Computed values

We ran GGA-PBE on Co2Hf3Sn4 (Cm, no. 8) and found that its unit cell dimension a is 11.66 angstrom, its length of lattice vector b is 4.059 angstrom, its lattice parameter c is 15.45 angstrom and its lattice angle β of the conventional cell is 96.80 °. We ran GGA-PBE on Zr3Nb2C5 (I4/mmm, no. 139) (at 5 GPa) and found that its volume per atom is 12.1 Å3/atom.